Simulation summary

| Crystal | Functional | Separation work [J/m^2] | Closest atomic contact across the interface [angstrom] | Interface dipole [eV] |
|---|---|---|---|---|
| cubic MnSe(100)/orthorhombic Rb2S3(010) stack | r²SCAN+rVV10 | 0.518 | 2.65 | 2.80 |